Calculated properties

- Li2TaNbO6 in Amm2: PBE energy of formation -2.55 eV per atom
- Li<sub>2</sub>SiO<sub>3</sub> (dilithium metasilicate) in Cmc2<sub>1</sub>, (110)-oriented surface, slab thickness = 9.3 Å: PBEsol electron affinity 1.49 eV